Simulation summary

formula & space group & functional & remark & highest optical phonon frequency at Γ [1/cm] \\
\hline
Sr6PtAg & Amm2 & PBEsol & without LO-TO splitting & 126 \\
orthorhombic SrPtO₃ & No. 63 & PBEsol & without LO-TO splitting & 625 \\